Simulation summary

At the DFT-PBE level, TaMn2Al (Fm-3m) shows a volume per atom of 13.5 Å³ per atom.

At the DFT (LDA) level, tetragonal ZrO2 shows an a-axis lattice constant of 3.556 angstrom, a c lattice constant of 5.109 angstrom and a calculated density of 6.334 g/cc. In the lab, it shows a = 5.11 Å (tetragonal, face-centred fluorite-type cell) and a density of 5.86 g/cm³ (tetragonal).

At the rev-vdW-DF2 level, PbGeMo2Te6 (R3) ((0001) plane strained biaxially by +2%) shows a net magnetization of 0.41 μ_B/atom.

According to DFT-PBE, Si4Ge3C (P-43m) has a volume per atom of 18.4 Å³ per atom.